First-principles data

Compound  Symmetry  System  Method  Remark  Result
HfTiSe₂Te₂  P3̄m1  -  LDA (VWN)  doubtful  density of states N(E) averaged over approximately EF ± 0.2 eV 0.475 states/eV per atom
ordered ScTe₀.₇₅Se₀.₂₅  Cmmm  +1.2% axial strain in the [100] direction  GGA-PBEsol  -  density of states N(E) averaged over approximately EF ± 0.2 eV 0.603 states/eV per atom; strain energy per atom 0.549 meV per atom; stress along the uniaxial loading direction (positive for tension) 0.720 GPa
SrPd₂Si₂  P4/nmm  -  HSE06  -  density of states N(E) averaged over approximately EF ± 0.2 eV 0.366 states/eV per atom
molybdenum(IV) telluride  -  2D sheet  rSCAN  -  density of states N(E) averaged over approximately EF ± 0.2 eV 0.160 states/eV per atom
Pt₂Ge₃  P6₃/mmc  -  AM05  -  density of states N(E) averaged over approximately EF ± 0.2 eV 0.363 states/eV per atom
V₆NiPd  Pm3̄  -  GGA-PBEsol  -  density of states N(E) averaged over approximately EF ± 0.2 eV 1.510 states/eV per atom
CoPt₆In  P4/mmm  (001) in-plane biaxial strain of -1%  GGA-PBEsol  not the ground state  density of states N(E) averaged over approximately EF ± 0.2 eV 1.131 states/eV per atom; spin polarisation in the vicinity of the Fermi level -24.34 %; largest local magnetic moment (spin contribution) 2.056 Bohr magnetons; MCA energy (positive for easy-axis anisotropy) 0.056 meV per atom; uniaxial magnetocrystalline anisotropy constant Ku (positive for easy axis) 0.606 MJ/m³; orbital moment of the most magnetic element 0.016 Bohr magnetons
Cu8Ge  I4/mmm  at 10 GPa  r²SCAN  -  density of states N(E) averaged over approximately EF ± 0.2 eV 0.262 states/eV per atom
Au₃Cu  Pmmn  (001) in-plane biaxial strain of +1.6%  HSE06  doubtful: the k-mesh, or the interpolation on it, may be too coarse  density of states N(E) averaged over approximately EF ± 0.2 eV 0.269 states/eV per atom
Hf₄IrRhCo₂  Amm2  -  GGA-PBEsol  -  density of states N(E) averaged over approximately EF ± 0.2 eV 0.464 states/eV per atom
Hf₂CoCu₃Al₂  P3m1  +0.8% axial strain in the [112̄0] direction  GGA-PBEsol  -  density of states N(E) averaged over approximately EF ± 0.2 eV 0.532 states/eV per atom; strain energy per atom 0.601 meV per atom; stress along the uniaxial loading direction (positive for tension) 1.638 GPa
Ta₂CN  I4₁/amd  -  revTPSS  -  density of states N(E) averaged over approximately EF ± 0.2 eV 0.425 states/eV per atom